Computed values

AlH(CH₃)₂Br/Al₃Sc(111) with mixed Al/Sc termination by r2SCAN+rVV10//rev-vdW-DF2 (remark: the same calculation in rev-vdW-DF2 missed its lab check; some starts fell apart, so it may be short-lived) → formation energy (reference phases: Al(s), HBr(g), CH₄(g), H₂(g)) -1.54 eV
non-crystalline InGaZnO₄ formed by cooling at 270 kelvin per picosecond, H atom (of a hydroxyl; nearest O at 0.982 and 1.71 Å; its O has Ga at 1.85 Å (which has 4 O), Ga at 1.99 Å (5 O)) at interstitial H (charge +1; as a hydroxyl; nearest metals Ga at 2.3 Å, Zn at 2.5 Å, Zn at 2.6 Å, Ga at 2.6 Å and Zn at 2.8 Å) by HSE06 on r2SCAN geometries (remark: such values missed their lab check, which had only other elements; a learned potential made the glass; includes a lasting rearrangement of the glass) → electric quadrupole coupling constant C_Q of the ²H nucleus 0.234 MHz, EFG tensor asymmetry 0.12
ZrO2 (P42/nmc), As on Zr's site by HSE06 (remark: this method missed its lab check) → maximum stable charge state, q_max 1 e, lower limit of the stable charge states -1 e
oxidation of the Si-Si bond in the silicon cluster model Si(SiH₃)(OH)₂-SiH₃ by aqueous H₂O₂/HCl, 3 further explicit waters, etchant at 1 mol/L, its parts already together, multistep oxidation by PBE0-D3(BJ)/SMD//B3LYP-D4 (remark: this method missed its lab check) → overall free-energy barrier ΔG‡ (25 °C, largest climb from the reactants or any earlier minimum) 72.9 kJ/mol, log10(k_Eyring/s⁻¹) per bond at 25 °C with 1 mol/L pre-associated etchant 0.0
amorphous In-Ga-Zn oxide (In:Ga:Zn = 1:3:2), Ga atom (neighbours O at 1.83, 1.89 and 1.92 Å; H at 1.60 Å; nearest metal Zn at 2.81 Å; 1.6 Å from the defect) at an O vacancy holding two H (charge 0; as two H on metals; the missing O was bonded to 1 Ga and 3 Zn; nearest metals Ga at 1.8 Å, Zn at 2.0 Å, Zn at 2.2 Å, Zn at 2.2 Å and Ga at 3.0 Å) by r2SCAN (remark: not checked against measurements; a learned potential made the glass; with the core hole its sign may differ) → initial-state ΔBE(Ga 1s) vs. the Ga mean in the defect-free film 0.50 eV, initial-state chemical shift of the Ga 1s XPS binding energy from the same atom's defect-free value 0.28 eV
antipolar orthorhombic (Pbca) ZrO2 with Ti on 6.25% of the cation sites, clamped to the polar phase's (001) plane at +1% biaxial strain, in its own lowest orientation, one quasi-random Zr30Ti2O64 cell by PBEsol (remark: not checked against measurements) → relative energy (polar Pca2_1 film = 0) -7.8 meV per formula unit
freestanding (101)-oriented tetragonal HfO₂ (P42/nmc) thin film with a thickness of 5 cation layers, indexed on a 3.6 × 3.6 × 5.2 Å cell, with 4 × (O replaced by NH) on each face per 45 Å² cell by r2SCAN+rVV10 (remark: not checked against measurements; it may have no barrier to the lower form; only metastable) → effective coordination number in cation layer 1 from the surface, averaged over both faces 6.5, effective coordination number in cation layer 2 from the surface, averaged over both faces 7.2, effective coordination number in cation layer 3 from the surface, averaged over both faces 7.0
the gas-phase dissociative ionization e⁻ + WOCl4(C2H4) → WOCl3(C2H4) + Cl⁺ + 2 e⁻ by r2SCAN-D4//ωB97X-D3(BJ) (remark: not checked against measurements) → 0 K thermochemical threshold energy 15.93 eV
Si0.5Ge0.5(100)-(2×1), with one Cl on each dimer atom, after adsorbing 3.3 O per nm², removal of one surface atom as SiO(g), 1.23 nm² cell by RPBE//r2SCAN+rVV10 (remark: not checked against measurements; a rebuilt layer, which a real surface needn't reach; an upper bound; one random arrangement of the alloy) → minimum removal energy over the sites sampled, any ligands coming from the surface 3.14 eV
4H-silicon carbide, oxygen-hydrogen pair (Oᵢ–Hᵢ), 4H polytype, charge +1, on the C site with 4 Si at 1.88 to 1.90 Å, atom: Si with 1 O at 1.75 Å and 3 C at 1.82 to 1.86 Å, 1.7 Å from the defect by r2SCAN ΔSCF (remark: such values missed their lab check; the frozen core may make Si's shifts 10 to 20% too large) → silicon 2p core-electron binding energy minus its value at the same site in the defect-free lattice 1.33 eV, Si 2p BE shift referenced to the mean over Si sites in the pristine host 1.35 eV, initial-state term of ΔEB(Si 2p) (defective minus perfect crystal, same site) 1.19 eV, screening contribution to the Si 2p binding-energy shift with respect to the corresponding site in the pristine crystal 0.14 eV
polar orthorhombic (Pca21) Hf0.5Zr0.5O2 with Al on 6.25% of the cation sites, Ga on 6.25% of the cation sites and compensating vacancies on 3.12% of the O sites, stress-free, one quasi-random Hf14Zr14Al2Ga2O62 cell by PBEsol (remark: not checked against measurements; the polar phase is strongly distorted) → bulk modulus (Voigt–Reuss–Hill average) 184 GPa, shear modulus G (VRH) 77 GPa
diamond cubic Si (Fd-3m), interstitial Ti, charge +2, spin 1, about C3v symmetry, nucleus: Si with 4 Si at 2.36 to 2.47 Å and 1 Ti at 2.74 Å, 2.74 Å from the atom with the most spin, mean of 3 alike by DD-PBE0 on HSE06 geometries → Voronoi spin population of the atom 0.054 electrons
α-aluminum oxide (R3̄c), phosphorus substituting for oxygen (PO), net spin 0 μB at charge +3 and 1 μB at charge +2, in a metastable form at charge +2 by r2SCAN (remark: it has rearranged away from the named sites; one charge is never the lowest (negative U); such energies were too low in their lab check) → vertical luminescence energy for conduction-band electron capture, initial defect charge +3 1.48 eV, optical ionization energy (vertical) for electron detrapping from charge +2 4.92 eV, vertical emission energy for radiative capture of a hole by the defect in charge state +2 2.23 eV, vertical photoionisation energy for hole release from charge state +3 5.67 eV
clean Si-Co-Si trilayer-terminated CoSi₂(111), surface Co atom (bonded to 7 Si, and to Cl of the adsorbate; 0.5 Å below the adsorbate-free surface's top heavy atom) beside reacted SiMeCl3 (split into CH3Cl2Si (on Co and Si) and Cl (on Co and Si)), coverage 0.91 per nm² by r2SCAN ΔSCF on r2SCAN+rVV10 geometries (remark: its lab check passed, but had no case like this; other products may be lower) → ΔEB(Co 2p3/2) relative to the substrate line -0.25 eV, Co 2p3/2 XPS shift due to initial-state effects, measured from the substrate's own peak -0.07 eV, final-state term of ΔEB(Co 2p3/2) relative to the substrate peak -0.18 eV
CF₂ on an initially clean (100) surface of MgO, coverage 0.71 per nm², reacted: split into CO (with O from the surface, on Mg) and 2 × F (on Mg), 2 C-F bonds opened by HSE06-D3//r2SCAN+rVV10 (remark: not checked against measurements; other products may be lower) → reaction energy for chemisorption from the gas, with reaction at the surface (negative = exothermic) -3.71 eV
non-crystalline Si₃N₄ with 4.3 surface NH₂ and 4.3 surface NH per square nanometer, reaction N-H* + TiCl4 → N-TiCl3* + HCl at a full inhibitor layer of acetic acid (bound by AcOH + NH2* → C2H3O2* + NH3; 4.3 per nm²), less one molecule per cell,, 1.16 nm² cell, gas at 10 Pa by transition-state theory on ωB97M-V//r2SCAN+rVV10 (remark: not checked against measurements; its edge-sharing tetrahedra may be unusually reactive; one patch of a glass that a learned potential made; the slab has a lower form; with estimated vibrations) → log10 of the site-normalised net rate (s⁻¹) at 150 °C, parallel reactions not considered -3.5, log10 of the site-normalised net rate (s⁻¹) at 250 °C, parallel reactions not considered -0.4, log10 of the site-normalised net rate (s⁻¹) at 350 °C, parallel reactions not considered 1.1